DFT results

MgGa2SiO6 (space group P-6m2) was studied in DFT (PBE), where its heat of formation equals -1.98 eV/atom.